InSiPS [#1] by r²SCAN+rVV10 => bulk modulus 33 GPa
CdHfN2 [I-42d], (101) surface by r²SCAN+rVV10 (remark: may be polar) => surface energy per unit area 2.1 J m⁻²
Co₁₃Ti₁₆ [#217] by DFT-r2SCAN => principal plasma energy ratio ħω_p,mid/ħω_p,max 0.94, solar absorptance of a flat surface 38 %, light transmittance τ_v of a layer of thickness 10 nm under daylight illumination 14 %, LSPR quality factor −ε′/ε″ (λ = 250 nm) 0.71, R(250 nm) 60 %, polarization-dependent reflectance difference (250 nm) 0 points
NaBaBr3 [Pnma], (121) surface by DFT-r2SCAN => ionization energy 6.6 eV
AlSiSe [#166] by DFT-HSE06 => computed band-gap energy 1.7 eV
Hf₃TeSe₅ [#157] by r²SCAN+D4 (remark: without LO-TO splitting) => ω_max(Γ) 215 cm^-1
Si(SeO3)2 [P42/m] by HSE06+D3 => volume per atom 17 Å³ per atom
RbCs₂AsTe₃(110) slab [#15] by r²SCAN+rVV10 => surface energy per unit area 0.2 J m⁻²
Hf2Si3 [I-4m2] by r²SCAN+rVV10 => Drude plasma frequency for E ∥ a 3.29 eV, Drude plasma frequency for E ∥ b 3.29 eV, c-axis plasma frequency 2.11 eV, largest principal plasma frequency 3.29 eV
NiLa₂Te₆ [#38] by DFT-r2SCAN => spin polarization of the current (negative for minority spin) 0.00 %, ħω_p (minimum over directions) 0.41 eV, largest principal plasma frequency 5.12 eV, ρλ product 25.1 10⁻¹⁶ Ω m², ρ × λ (best axis) 16.4 10⁻¹⁶ Ω m², Fermi velocity (RMS average) 7.33 10⁵ m/s
Mg2GaSbN4 [Pmn21], (110) surface by DFT-r2SCAN => surface energy per unit area 1.4 J m⁻²
α-hafnium metal by the Boltzmann equation for a metal (on r²SCAN's electron-phonon coupling, with PBEsol's spin-orbit correction) => electronic mean free path ℓ at T = 300 K from r²SCAN, with any spin–orbit coupling correction included 5.0 nm, ρ_ph(300 K) from r2SCAN with any SOC correction 31.19 μΩ cm, 300 K resistivity of 8-nm-wide square nanowires from r2SCAN, corrected for spin-orbit interaction where applicable 45.7 μΩ cm, electron transport relaxation time τ_tr at 300 K (Drude model, r2SCAN, incl. any SOC correction) 9.3 fs, maximum-to-minimum directional resistivity ratio 1.07, phonon-limited electrical resistivity at 300 K in the lowest-resistivity direction 29.80 μΩ cm